Computed values

## CuSbAs₂ [Pmn2₁]
DFT (r2SCAN) results
r2SCAN electron-phonon resistivity at room temperature in the lowest-resistivity direction: 24.87 μΩ·cm
ρ_max/ρ_min over crystal directions in r2SCAN: 2.84
phonon contribution to the resistivity at 77 K (Ziman formula, r2SCAN meta-GGA): 6.74 μΩ·cm
temperature coefficient of the phonon-limited resistivity at room temperature in r2SCAN: 0.356 % per K
electron transport lifetime τ_tr at room temperature (Drude model, r2SCAN): 56.1 fs
intraband plasma energy at the r2SCAN level: 1.52 eV

## Hf₆C₅ [C2/m]
DFT (r2SCAN) results
r2SCAN electron-phonon resistivity at room temperature in the lowest-resistivity direction: 14.78 μΩ·cm
ρ_max/ρ_min over crystal directions in r2SCAN: 1.44
phonon contribution to the resistivity at 77 K (Ziman formula, r2SCAN meta-GGA): 1.58 μΩ·cm
temperature coefficient of the phonon-limited resistivity at room temperature in r2SCAN: 0.482 % per K
electron transport lifetime τ_tr at room temperature (Drude model, r2SCAN): 19.4 fs
intraband plasma energy at the r2SCAN level: 3.83 eV

## TiV₃Ga₂C₂ [P3m1]
DFT (r2SCAN) results
r2SCAN electron-phonon resistivity at room temperature in the lowest-resistivity direction: 26.87 μΩ·cm

## La₅Pd₂Al₃ [Cmcm]
DFT (r2SCAN) results
r2SCAN electron-phonon resistivity at room temperature in the lowest-resistivity direction: 204.17 μΩ·cm